Computed values

PBEsol ΔSCF on r²SCAN+rVV10 geometries gives a surface O atom (bonded to H and 3 Zn; donating an H bond to O; 1.6 Å below the adsorbate-free surface's top heavy atom) beside reacted MoF6 (turned into F6MoO (with O from the slab, on Zn)) on hydroxylated ZnO(10-10) surface of wurtzite with 3.0 terminal OH, 3.0 bridging OH and 3.0 H<sub>2</sub>O molecules per nm² (surface coverage 0.75 nm⁻²) (remark: its lab check passed, but had no case like this; other products may be lower) an O 1s BE (vs. E<sub>vac</sub> of the adsorbate-free surface, one-point calibration to experiment) of 537.02 eV and an O 1s core-level shift with respect to the substrate line of 1.97 eV. HSE06 gives nitrogen-site antimony (SbN) in wurtzite aluminum nitride (charge -1, spin 1/2, about Cs symmetry, nucleus: Al with 4 N at 1.90 to 1.94 Å, 3.24 Å from the atom with the most spin) (remark: the isotropic part lacks core polarization) a smallest-magnitude principal value of the ²⁷Al hyperfine tensor of 39.0 MHz, a ²⁷Al principal hyperfine constant A<sub>ii</sub> (middle in magnitude) of 39.0 MHz and a ²⁷Al principal hyperfine constant A<sub>ii</sub> (largest in magnitude) of 42.4 MHz. r²SCAN+rVV10 gives Pca21-phase HfO<sub>2</sub> with calcium on 3.12% of its cation sites, 1.56% of its O sites vacant to compensate and a further 3.12% vacant without compensation (zero stress, single Hf<sub>31</sub>CaO<sub>61</sub> SQS, homogeneous polarization switching via Pbcm, O ions crossing the cation planes) a volume per cation site at the transition state of 32.13 Å³ and a calculated energy band gap (at the transition state) of 1.36 eV. r2SCAN predicts that La on Al's site in zinc-blende AlP in F-43m (neutral) has a direction-independent on-site spring constant k of lanthanum of 9.7 eV/Å². r²SCAN+rVV10 gives an isolated TiO<sub>2</sub>(110) slab of 4 cation planes built from the α-PbO<sub>2</sub>-like Pbcn phase (indices for (a, b, c) = (4.5, 5.5, 4.9) Å, 3 H<sub>2</sub>O(ads) per 35 Å² on each side) (remark: not checked against measurements; some molecules are loosely bound and turn easily; sensitive to the arrangement of H) a ⟨M–O⟩ bond length of 3-coordinated O at the higher-vacuum-level termination of 1.97 Å, a mean QTAIM charge of O coordinated by 3 cations at the surface with the higher vacuum level of -1.18 e, an average cation–OH bond length for OH coordinated to 1 cation on the higher-vacuum-level face of 1.87 Å, an average Bader charge q(OH) at sites with 1 nearest-neighbour cation on the face of higher vacuum level of -0.57 e, a mean bond distance of OH bridging 2 cations on the side with the higher vacuum level of 2.00 Å and an average Bader charge of OH bridging 2 cations on the termination with the higher vacuum level of -0.61 e. r2SCAN gives the recoil ejection of HfF from the surface of rearranged form of amorphous HfO2 with F, then modified (added HF: 1.7 per nm²) (outward normal recoil of the whole HfF group, 4 Hf-F and 1 Hf-O bonds to the surface, Hf 1.84 Å below the highest atom, 1.19 nm² cell at 0 K) (remark: a learned potential made the glass; on a coarse k-mesh that may miss the band edges) a calculated VBM–CBM gap of the slab before the recoil kick of 4.36 eV. PBEsol ΔSCF on r²SCAN+rVV10 geometries predicts that an F atom (bonded to Si of the surface; one of 2 alike) of reacted ClF3 (split into ClF (with no bond to the surface) and 2 × F (on Si)) on Si(111) with a full monolayer of H, one bound to each top Si atom (surface coverage 0.87 nm⁻²) (remark: not checked against measurements; other products may be lower) has an E<sub>B</sub>(F 1s) minus mean E<sub>B</sub> of the 3 F bonded to Cl in gaseous ClF<sub>3</sub> of -3.12 eV. PBEsol gives the band of the symmetric Mo-N stretch of NH2 bonded to two Mo (one mode per cell) at the reacting site after the step NH3 → NH2* + H* (NH3 dissociates at a bond to H) on adsorbate-free Mo(110) (lateral cell size 1.1 nm²) (remark: such values missed their lab check in r2SCAN+rVV10; the product may have lower forms) an ω<sub>harm</sub> of 521 1/cm.